DFT results

Within SevenNet-l3i5 (machine-learned potential), the hafnium niobium oxide HfNbO4 in I-4m2, no. 119 is found to have a lowest zone-center optical phonon frequency (negative if imaginary) of 101.0 1/cm.